formula; symmetry; system; method; remark; result; experiment
MgO; F-43m; (110) surface, 9.8 Å film; AM05; -; electron affinity (EA) 2.35 eV; MgO (Fm-3m): electron affinity = 0.85 eV
Sc3InGa2N6; Cm, no. 8; -; DFT-r2SCAN; -; "calculated widest gap in the density of states around E_F 1.822 eV; calculated occupied-unoccupied gap 1.822 eV"; -
gallium monoselenide (GaSe); -; atomically thin sheet, biaxial strain ε_∥ = +2%; DFT-HSE06; -; ionization energy 6.15 eV; -
FeNiTi2O6; R3, no. 146; -; CHGNet 0.3.0 (machine-learned potential); -; incompressibility 135 GPa; -
ordered Ge1.5Si1.5N4; R3, no. 146; V_{N}[0] (next to 3 Si), 28-atom supercell, referenced to the pure elements; DFT (LDA); doubtful: it includes the strain energy of another functional's geometry; E_f 6.13 eV; -
aluminium oxide (Al2O3); R3m, no. 160; (11-20) face, 9.1-Å-thick slab; HSE06@PBE; -; electron affinity (EA) 2.83 eV; Al2O3 (phase not stated): electron affinity = 1.35 eV
FeNiB2; Pmc21; (010) surface, 7.8 Å film; DFT-PBEsol; -; calculated band gap E_g 0.00 eV; -
fcc iridium; -; (110) face, 6.8-Å-thick slab; DFT-PBE; -; density of electronic states g(E) within roughly 0.2 eV on either side of the Fermi level 1.570 states/eV per atom; -
ThCo2As2; P4/nmm, no. 129; (100) face, 8.3-Å-thick slab; DFT-PBEsol; -; "density of electronic states g(E) within roughly 0.2 eV on either side of the Fermi level 0.726 states/eV per atom; electron spin polarization in an energy window around E_F 9.34 %; largest single-site spin moment (m_max) 0.512 μ_B"; -
Ti2Sn; P6_3/mmc, no. 194; (11-20) face, 9.4-Å-thick slab; DFT-PBEsol; -; surface energy 1.53 J/m²; -
SrZn2Ag; P4/mmm, no. 123; (110) face, 7.3-Å-thick slab; RPBE; doubtful: it includes the strain energy of another functional's geometry; surface energy 0.14 J/m²; -
hafnium(IV) silicate (HfSiO4); Cmmm, no. 65; (010) face, 6.5-Å-thick slab; DFT (LDA); -; "average nearest-neighbor distance ⟨d_NN⟩ 1.814 angstrom; vertical distance between the film's topmost and bottommost nuclei 5.816 angstrom; minimum nearest-neighbour distance 1.713 angstrom"; -
Ni3Sn; Pmmn, no. 59; (100) face, 6.3-Å-thick slab; DFT-r2SCAN; doubtful; density of electronic states g(E) within roughly 0.2 eV on either side of the Fermi level 1.113 states/eV per atom; -
PbCrO4; Cmmm; -; DFT-PBEsol; -; "density of electronic states g(E) within roughly 0.4 eV on either side of the Fermi level 0.373 states/eV per atom; electron spin polarization in an energy window around E_F 94.75 %; largest single-site spin moment (m_max) 1.991 μ_B"; -
B1 cadmium monoxide; -; (001) face, 11.8-Å-thick slab; DFT-PBEsol; -; "average nearest-neighbor distance ⟨d_NN⟩ 2.337 angstrom; vertical distance between the film's topmost and bottommost nuclei 9.385 angstrom; minimum nearest-neighbour distance 2.329 angstrom"; -
hexagonal close-packed titanium; -; V_{Ti}[0], biaxially strained by +2.4% in the (0001) plane, supercell of 36 atoms, pure-element chemical potentials; DFT-PBE; -; E_f 2.12 eV; Ti (P63/mmc): vacancy formation energy = 1.27 eV